Calculated properties

Formula; Symmetry; Functional; Remark; Formation enthalpy [eV per atom]
Sn2CGe; No. 122; mBEEF; doubtful: it includes the strain energy of another functional's geometry; 0.55
Mg2Ca2Si3Ge3; No. 6; r2SCAN+D3(BJ); -; -0.22